crystal  system  method  remark  areal density of contacts between aluminum in the film and platinum in the electrode [per nm²]  minimum distance between Al in the film and Pt in the electrode [Å]  average Al(film)–Pt(electrode) bond length [Å]  areal density of contacts between scandium in the film and platinum in the electrode [per nm²]  minimum distance between Sc in the film and Pt in the electrode [Å]  average Sc(film)–Pt(electrode) bond length [Å]
a shorted capacitor of wurtzite Al0.67Sc0.33N (0001) between Mo(110) electrodes  8 cation planes thick, ordered alloy with zigzag chains of the rarer cation, bcc Mo strained to fit the film, abrupt single-domain model, with Pt in place of the metal of the electrode's first plane at its top interface, polarized toward the top interface, at the interface that the polarization points toward  r2SCAN+rVV10  not checked against measurements; an electrode reconstructed  10.9  2.52  2.69  10.9  2.70  2.98